Computed values

## hydroxylated α-cristobalite SiO2(101) (single silanols, 4.9 OH/nm²), reaction OH* + phenol → OPh* + H2O (surface group's replacement), in-plane supercell area of 1.63 nm²
r2SCAN+rVV10 results
remark: not checked against measurements
barrier height ΔE‡ referenced to the adsorbed reactant state: 1.51 eV
ΔE‡ relative to separated reactants: 0.56 eV
reverse activation energy relative to the adsorbed products: 1.02 eV